First-principles data

strontium palladium arsenide SrPd2As2 (space group I4/mmm) by DFT (r2SCAN) → bulk modulus 90 GPa
Zr3Te2S4 (space group P3m1) by r2SCAN+rVV10 → free path beyond which half of the heat is carried at 300 K by the Boltzmann equation in r2SCAN 38.8 nm, share of the heat-carrying phonons' scattering that is by four-phonon collisions at 300 K by the Boltzmann equation in r2SCAN 5.9 %